According to DFT (r2SCAN), In3Ir (Pnma, orthorhombic) has a ρ_calc of 10.66 g/cm3, a decomposition energy (negative if stable) of -24 meV per atom, a cohesion energy of 3.85 eV atom⁻¹ and a density of states at the Fermi level of 0.37 per eV per atom. At the DFT (r2SCAN) level, Ag2CaGeS4 (I-42m, tetragonal) shows a ρ_calc of 3.98 g/cm3, a decomposition energy (negative if stable) of 47 meV per atom and a cohesion energy of 3.74 eV atom⁻¹. At the DFT (r2SCAN) level, InTa8B2Te8 (Cm) shows a ρ_calc of 8.70 g/cm3, a decomposition energy (negative if stable) of 4 meV per atom, a cohesion energy of 5.59 eV atom⁻¹ and a density of states at the Fermi level of 0.40 per eV per atom. At the r²SCAN+U+rVV10 level, W2Tl2O7 (P-1, triclinic) shows a ρ_calc of 8.69 g/cm3. According to DFT (r2SCAN), beta-NaFeO2-type magnesium tin nitride has a ρ_calc of 5.11 g/cm3, a decomposition energy (negative if stable) of -108 meV per atom and a cohesion energy of 4.12 eV atom⁻¹. According to DFT (r2SCAN), Cu2KRbTe2 (Cm, monoclinic) has a ρ_calc of 4.47 g/cm3, a decomposition energy (negative if stable) of 12 meV per atom and a cohesion energy of 3.02 eV atom⁻¹. At the hybrid DFT (HSE06) level, SnCuNiMg (F-43m, cubic) shows a ρ_calc of 7.30 g/cm3 and a decomposition energy (negative if stable) of 35 meV per atom. According to DFT (r2SCAN), BaSiH4 (Pnma, orthorhombic) has a ρ_calc of 3.23 g/cm3, a decomposition energy (negative if stable) of 69 meV per atom and a cohesion energy of 2.98 eV atom⁻¹. According to r²SCAN+rVV10, dimorphite (tetraarsenic trisulfide) (Pnma, orthorhombic) has a ρ_calc of 3.60 g/cm3, a decomposition energy (negative if stable) of 16 meV per atom and a cohesion energy of 3.19 eV atom⁻¹. Measurements on it find a density of 3.6 g/cm³ (dimorphite II). According to DFT-PBEsol, Zr3O (P321, trigonal) has a ρ_calc of 6.88 g/cm3, a decomposition energy (negative if stable) of 86 meV per atom and a density of states at the Fermi level of 0.52 per eV per atom. At the DFT (r2SCAN) level, Cu4RaSe3 (Cmcm, orthorhombic) shows a ρ_calc of 7.20 g/cm3, a decomposition energy (negative if stable) of 30 meV per atom and a cohesion energy of 3.75 eV atom⁻¹. At the hybrid DFT (HSE06) level, InAu7CuNb (Cm, monoclinic) shows a ρ_calc of 15.84 g/cm3 and a decomposition energy (negative if stable) of 33 meV per atom. At the DFT-PBEsol level, Nb2S3 (P-31m, trigonal) shows a ρ_calc of 5.43 g/cm3, a decomposition energy (negative if stable) of 16 meV per atom and a density of states at the Fermi level of 0.30 per eV per atom. Experiment gives Nb2S3 (phase not stated) a density of 6 g/cm³ (x-ray). At the DFT (r2SCAN) level, Pt5Pd3Ni2 (P4/mmm, tetragonal) shows a ρ_calc of 16.36 g/cm3, a decomposition energy (negative if stable) of 34 meV per atom, a cohesion energy of 5.07 eV atom⁻¹ and a density of states at the Fermi level of 1.07 per eV per atom. At the DFT (r2SCAN) level, Li3SbO4 (lithium orthoantimonate) (I-43m, cubic) shows a ρ_calc of 4.55 g/cm3, a decomposition energy (negative if stable) of 40 meV per atom and a cohesion energy of 4.29 eV atom⁻¹. At the r²SCAN+D3 level, Ag3F (P63/mcm) shows a ρ_calc of 9.23 g/cm3, a decomposition energy (negative if stable) of 116 meV per atom and a density of states at the Fermi level of 0.16 per eV per atom. At the hybrid DFT (HSE06) level, Bi16TiSi11O49 (P1, triclinic) shows a ρ_calc of 6.53 g/cm3. At the r²SCAN+rVV10 level, Cu7Sn6Bi3 (R-3m) shows a ρ_calc of 9.04 g/cm3, a decomposition energy (negative if stable) of 53 meV per atom, a cohesion energy of 3.54 eV atom⁻¹ and a density of states at the Fermi level of 0.37 per eV per atom. According to DFT-PBEsol, ZnTa2O6 (zinc tantalate) (C2, monoclinic) has a ρ_calc of 7.82 g/cm3 and a decomposition energy (negative if stable) of 53 meV per atom. At the DFT (r2SCAN) level, AlGa2N3 (Imm2, orthorhombic) shows a ρ_calc of 5.22 g/cm3, a decomposition energy (negative if stable) of 13 meV per atom and a cohesion energy of 4.91 eV atom⁻¹. At the r²SCAN+rVV10 level, Cs2NiAl4Si2 (P-3m1) shows a ρ_calc of 3.27 g/cm3, a decomposition energy (negative if stable) of 113 meV per atom, a cohesion energy of 3.61 eV atom⁻¹ and a density of states at the Fermi level of 0.39 per eV per atom. According to DFT (r2SCAN), Al2Ir6Sc6CsTe2 (P-4m2, tetragonal) has a ρ_calc of 8.61 g/cm3, a decomposition energy (negative if stable) of 30 meV per atom, a cohesion energy of 5.82 eV atom⁻¹ and a density of states at the Fermi level of 0.32 per eV per atom. According to DFT (r2SCAN), GaPd2Ge (P21, monoclinic) has a ρ_calc of 9.74 g/cm3, a decomposition energy (negative if stable) of 69 meV per atom, a cohesion energy of 4.20 eV atom⁻¹ and a density of states at the Fermi level of 0.31 per eV per atom. According to r²SCAN+rVV10, AcKTe2 (R-3m, rhombohedral) has a ρ_calc of 5.30 g/cm3, a decomposition energy (negative if stable) of -110 meV per atom and a cohesion energy of 4.19 eV atom⁻¹.